[r²SCAN] LaPt4GaAl2 (space group R-3m, rhombohedral): nearest neighbours (Pt–Al) = 2.53 Å, nearest neighbours (Pt–Ga) = 2.53 Å, nearest neighbours (La–Pt) = 3.16 Å
[r2SCAN shifted to the HSE06 gap] Rb2CoRh2S4 (space group Fmmm, orthorhombic): refractive index at long wavelengths = 2.79, electronic permittivity = 7.80, refractive index at 589 nm = 2.53, birefringence at long wavelengths = 0.533, birefringence at 589 nm = 0.559, onset of direct absorption at 1 per μm = 1.46 eV
[HSE06] pyrochlore Eu2Sn2O7: calculated least direct gap = 3.05 eV
[r²SCAN] Ce3Ni13B2 (space group P6/mmm): field gradient Vzz (B) = -0.53 ×10²¹ V/m², field gradient's asymmetry (B) = 0.00, quadrupole coupling size (B) = 0.524 MHz, highest NQR line (B) = 0.262 MHz
[r²SCAN] CaY15O24 (space group C2): shear modulus = 57.6 GPa, Young's modulus = 152 GPa, Poisson ratio = 0.32, density = 4.87 g/cm³, hydrostatic bulk modulus = 143 GPa, universal anisotropy index = 0.20
[r²SCAN] Rb3Dy2HoO6 (space group C2/m, monoclinic): volume = 17 Å³ per atom
[r²SCAN] AlVO4 (space group Pnc2, orthorhombic): mean electron mass = 10.00 electron masses
[HSE06] Rb3CeSm3Se8 (space group R-3m, rhombohedral) (remark: 4f levels left out): calculated band gap = 2.0 eV
[r2SCAN+U] Cu2Cr2O7 (space group Fdd2, orthorhombic): electron density of states mass = 4.8 m_e, effective density of conduction states at 300 K = 2.6e+20 per cm³, distance to the next conduction band of its spin = 0.04 eV, distance to the conduction bottom of the other spin = 1.25 eV, hole mass = 2.1 m_e, hole density of states mass = 3.1 m_e
[r²SCAN] TaNi6Zn5 (space group Cmmm, orthorhombic): colour CIELAB (L*) = 82, colour CIELAB (a*) = 1, colour CIELAB (b*) = 4, colour CIELAB (C*) = 4
[r²SCAN] La4Ni2Ag5 (space group P2/m, monoclinic): mean Bader basin volume (La) = 23.2 Å³, mean Bader basin volume (Ni) = 18.6 Å³, mean Bader basin volume (Ag) = 26.5 Å³
[r²SCAN] DyCuIn (space group P-62m, hexagonal): elastic constant (C11) = 144 GPa, elastic constant (C12) = 40.8 GPa, elastic constant (C13) = 73.7 GPa, elastic constant (C33) = 102 GPa, elastic constant (C44) = 68.0 GPa
[r²SCAN] Mg6AuGa2 (space group Immm): states at Fermi level with spin-orbit coupling = 0.40 per eV per atom
[HSE06] K3Na3MgBr8 (space group R-3m, rhombohedral): calculated least direct gap = 5.43 eV, calculated band gap with spin-orbit coupling = 5.25 eV, calculated least direct gap with spin-orbit coupling = 5.25 eV
[r²SCAN] Ba3Pt2ZrO9 (space group P6_3/mmc, hexagonal): electrons per atom (filled shells, O 2p) = 5.1, band centre from the valence band top (filled shells, O 2p) = -3.17 eV
[r2SCAN+U] CuMg(SeO3)2 (space group C2/m, monoclinic): energy of formation = -1.3 eV per atom
[r2SCAN+rVV10] C40H24N2Ni2O10 (space group P-1, triclinic): mean Bader charge (N) = -1.31 e, mean Bader charge (H) = 0.09 e, mean Bader charge (Ni) = 1.27 e, mean Bader charge (C) = 0.25 e, mean Bader charge (O) = -1.22 e
[r²SCAN] CrNiAs (space group Pnma, orthorhombic): electrons per atom (filled shells, As 4p) = 3.9, band centre from the Fermi level (filled shells, As 4p) = -4.96 eV
[r²SCAN] Ag6ZnIn2 (space group P42/mnm): states at the Fermi level per eV per atom of its element (Ag 4d) = 0.045, states at the Fermi level per eV per atom of its element (Zn 3d) = 0.006, states at the Fermi level per eV per atom of its element (In 5s) = 0.094, states at the Fermi level per eV per atom of its element (In 5p) = 0.52
[r2SCAN+rVV10 shifted to the HSE06 gap] Mg3SnTe4 (space group P2/c): refractive index at long wavelengths = 3.41, electronic permittivity = 11.7, refractive index at 589 nm = 4.91, birefringence at long wavelengths = 0.015, birefringence at 589 nm = 0.829, onset of direct absorption at 1 per μm = 1.55 eV
[r²SCAN] LaTiTaO6 (space group Pna2_1, orthorhombic): hole mass (along c) = 2.5 m_e, hole mass (along a) = 3.6 m_e, hole mass (along b) = 9.5 m_e
[r²SCAN] FeRu3Ir4 (space group C2/m, monoclinic), 193Ir Mössbauer spectrum: mean isomer shift against Ir metal = 0.63 mm/s
[HSE06] NaTiO(PO4) (space group P21/c): calculated least direct gap = 4.96 eV, calculated band gap with spin-orbit coupling = 4.92 eV
[r²SCAN] BaSr4Nb5O15 (space group P4/mmm, tetragonal): states at the Fermi level per eV per atom of its element (Ba 5d) = 0.054, states at the Fermi level per eV per atom of its element (Sr 4d) = 0.044, states at the Fermi level per eV per atom of its element (Nb 4d) = 0.96, states at the Fermi level per eV per atom of its element (O 2p) = 0.053